optB86b-vdW+U predicts that the rutile VO2(001) surface (d_slab = 7.1 Å) (remark: doubtful) has an E_vac − E_CBM of 5.30 eV.